First-principles data

With r2SCAN on r2SCAN+rVV10 geometries, we obtain for an M-phase (P21/c) HfO₂ (1̄11) film with 6 layers of metal ions and vacuum on both sides (2 H₂O adsorbed per face, 2 Gd for Hf and 1 O vacancy per 44 Å² cell, dopants in the outermost cation layer) (remark: the same calculation in r2SCAN+rVV10 missed its lab check) a segregation energy from the film's middle (negative if favorable) of -1.008 eV per Gd.